Calculated properties

| Crystal | Space group | Theory | Remark | Electron effective mass [m_e] |
|---|---|---|---|---|
| orthorhombic ordered AlP0.5As0.25Sb0.25 | Amm2, #38 | DFT-PBEsol | - | 0.28 |
| LaAlCO | R-3m | DFT-r2SCAN | - | 0.38 |
| cubic GaB3N4 | P-43m, #215 | DFT-HSE06 | - | 0.46 |
| tetragonal ordered Na0.5Li1.5O | P-4m2, #115 | DFT-r2SCAN | - | 0.59 |
| orthorhombic HgCd2S2Se | Imm2, #44 | MS-PBEl | - | 0.07 |
| monoclinic ordered Sn0.5Ge0.5S0.25Se0.75 | Pm, #6 | r²SCAN+rVV10 | doubtful | 0.37 |
| BaCa4Bi2O2 | Pmm2 | DFT-PBEsol | doubtful: the gap is so narrow that the bands may be inverted | 0.12 |
| monoclinic Ag3In2GaTe6 | C2, #5 | DFT-r2SCAN | doubtful: the gap is so narrow that the bands may be inverted | 0.04 |
| monoclinic ordered CsHgBrI1.5Cl0.5 | Pm, #6 | DFT-r2SCAN | - | 0.64 |
| monoclinic PbHgS2 | C2/m, #12 | HLE16 | - | 0.24 |
| rhombohedral Sn3AsO4F3 | R3, #146 | DFT-HSE06 | - | 1.00 |
| AgRhSe2 | R3m | DFT-r2SCAN | - | 0.21 |